DFT results

formula; space group; theory; remark; formation energy from the elements [eV/atom]; experiment
ScPbPCl2; P-6m2; r2SCAN+rVV10; -; -0.92; -
InB5As2Sb4; P3m1; DFT (PBEsol); -; 0.32; -
ordered AlSe0.75S0.25; P3m1; PBE+D3(BJ); -; -0.72; -
Ta2O5; I4/mmm; DFT-LDA; doubtful: it includes the strain energy of another functional's geometry; -2.97; Ta2O5 (β): formation enthalpy = -489 kcal/mol (powder, 298.15 K, combustion bomb calorimetry)